With r²SCAN, we obtain for CaMgAu2Sb2 (Pm) a plasma frequency of 0.98 eV, a rms Fermi velocity of 3.80 ×10⁵ m/s, a resistivity times mean free path of 211 ×10⁻¹⁶ Ω m², a lowest plasma frequency of 0.92 eV, a highest plasma frequency of 1.02 eV and a resistivity times mean free path along best axis of 198 ×10⁻¹⁶ Ω m².
With r²SCAN, we obtain for cubic Ba$_2$O$_6$PuSc (#225) a magnetisation of 0.23 T.